Computed values

## Ti3Cu3SiGe2 [P-62m, #189]
DFT (LDA) results
average volume per atom: 13.5 A^3/atom

## KRbLi2S2 [P4mm, #99]
DFT-HSE06 results
calculated energy band gap: 3.90 eV

## ZnC2N2S2 [C2/m, #12]
rVV10 results
crystal density: 2.490 g cm⁻³
mean distance to the closest neighbouring atom: 1.423 Å
cell parameter a: 10.52 Å
lattice parameter b: 3.897 Å
unit-cell edge length c: 6.032 Å
β (conventional cell): 101.8 deg

## Mo2TaVC4 [R-3m, #166]
DFT-r2SCAN results
crystal density: 9.599 g cm⁻³
mean distance to the closest neighbouring atom: 2.159 Å
cell parameter a: 3.072 Å
unit-cell edge length c: 29.96 Å
mean Mo-site bond distance (CN = 6): 2.187 Å

## Rb2AsPSe6 [Imm2, #44]
DFT-HSE06 results
remark: doubtful
hole effective mass (harmonic mean over directions): 0.914 mₑ

## YNi2Zn4 [I4/mmm, #139]
SevenNet-l3i5 (machine-learned potential) results
G_VRH: 33.26 GPa
Hill-averaged Young's modulus: 89.82 GPa
C11: 139.5 GPa
C12: 92.63 GPa
C13: 61.86 GPa
C33: 190.1 GPa

## GaAl2P2Sb [I-4m2]
DD-RSH-CAM results
calculated Eg (direct): 1.733 eV

## Ba2Mg2P2O [I4/mmm, #139]
AM05 results
average volume per atom: 22.0 A^3/atom